DFT results

* pristine Ru(0001), band of the N-C stretch of CH3 bonded to N (one mode per cell) at the reacting site after the step NMe2* → NMe* + CH3* (earlier: NMe2 is adsorbed alone), cell area 1.0 nm²: r2SCAN+rVV10 (remark: not checked against measurements; the product may have lower forms) infrared intensity (per cell, field normal to the surface) 7.4 km/mol
* hydroxylated (101) face of α-cristobalite SiO2 with 4.9 OH nm⁻² present as single silanols, band of the symmetric Si-O stretch of O bonded to two Si (mixed with the symmetric Si-C stretch of CH3 bonded to Si; motion of the slab's own bonds; one mode per cell) at the reacting site after the step O-H* + SiMe2(NMe2)2 → O-SiMe2(NMe2)* + HNMe2, cell area 1.6 nm²: rev-vdW-DF2 (remark: not checked against measurements; the product may have lower forms; less sure, as it couples to atoms that were held) infrared intensity (per cell, field normal to the surface) 0.2 km/mol
* β-Si3N4(0001) with 6.0 NH2 and 6.0 NH per nm², band of the bend of NH bonded to two Si (2 modes per cell) at the reacting site before the step Ru(dmbd)(CO)3 → Ru(dmbd)(CO)2* + CO (dmbd = 2,3-dimethylbutadiene), 1.5 nm² cell: rev-vdW-DF2 (remark: not checked against measurements) infrared intensity (per cell, field normal to the surface) 23 km/mol
* Si(110) covered with hydrogen except at the reacting site, band of the Si-C stretch of CH3 bonded to Si (one mode per cell) at the reacting site after the step SiH3CH3(g) → SiH3* + CH3* (at two bonded surface atoms (bare Si and bare Si)), cell area 1.3 nm²: GGA-PBEsol (remark: not checked against measurements; the product may have lower forms; rough, from few k-points) infrared intensity (per cell, summed over both in-plane directions) 5.5 km/mol
* pristine α-Al2O3(0001), band of the rock of CH3 bonded to Si (the 3rd highest in wavenumber of 3 such; one mode per cell) at the reacting site after the step SiMe3(NMe2) → SiMe3* + NMe2*, cell area 1.4 nm²: GGA-PBEsol (remark: not checked against measurements; other bonds also changed, which the equation doesn't show; the product may have lower forms) infrared intensity (per cell, field normal to the surface) 0.0 km/mol
* hydroxylated m-HfO2(001) with 7.6 bridging OH/nm², band of the bend of OH bonded to two Hf (the 3rd highest in wavenumber of 5 such; one mode per cell) at the reacting site after the step O-H* + (O)2HfCl2* → (O)3HfCl* + HCl (earlier: HfCl4 binds at O-H and loses Cl as HCl, then the grafted group loses Cl as HCl to another O-H; one surface proton had also moved), cell area 1.1 nm²: r2SCAN+rVV10 (remark: not checked against measurements; the product may have lower forms) infrared intensity (per cell, field normal to the surface) 1.8 km/mol
* amorphous InGaZnO4 slab bearing 6.9 OH per square nanometer of surface, band of the antisymmetric Zn-O stretch of O bonded to Al and two Zn (mixed with the skeletal bend at Al bonded to two Cl and two O; one mode per cell) at the reacting site before the step O-AlCl2* + H2O → O-AlCl(OH)* + HCl (earlier: AlCl3 monomer binds at O-H and loses Cl as HCl), cell area 1.2 nm²: GGA-PBEsol (remark: not checked against measurements; one small patch, and a learned potential made the glass; rough, from few k-points) infrared intensity (per cell, summed over both in-plane directions) 190 km/mol
* pristine Ir(111), band of the twist of NH2 bonded to two Ir (the higher in wavenumber of 2 such; one mode per cell) at the reacting site after the step N2H4 → NH2* + NH2* (N2H4 dissociates at its N-N bond), cell area 1.0 nm²: r2SCAN+rVV10 (remark: not checked against measurements; the product may have lower forms) infrared intensity (per cell, field normal to the surface) 0.0 km/mol